When initially bare 4H-SiC(11-20), after adsorbing 11.2 HCl per nm² (1.07 nm² cell) is calculated with r²SCAN+rVV10 (remark: a rebuilt layer, which a real surface needn't reach; from a provisional projection), the average ICOHP of the intact Si–C back bonds before surface modification (lifted surface Si bonded to 2 added Cl) is -9.25 eV and the average ICOHP of the intact Si–C back bonds after modification for a lifted surface Si atom bonded to 2 added Cl is -6.94 eV.